Simulation summary

| Crystal | Space group | Theory | Average distance between Ge and its 3 nearest neighbours [Å] |
|---|---|---|---|
| Mg2Ge2P3Bi | C2 | DFT-r2SCAN | 2.358 |